Computed values

Within MS-PBEl, titanium(III) nitride (space group P6₃/mmc, no. 194) (wurtzite input cell) is found to have a theoretical VBM–CBM gap of 0.0 eV. Experiment gives TiN (phase not stated) a band gap of 0 eV (metallic, no gap).

Within rVV10, fluorite-type strontium dichloride (-0.8% strain applied along the [110] axis) is found to have a theoretical VBM–CBM gap of 4.9 eV. Experimentally, unstrained SrCl2 (Fm-3m) has a band gap of 7.5 eV.

Within DFT (PBEsol), Ag₄CdCaS₄ (space group C2/m, no. 12) is found to have a theoretical VBM–CBM gap of 0.0 eV.

Within PBEsol+U, TlCu3O2 (space group P2) is found to have a theoretical VBM–CBM gap of 0.3 eV.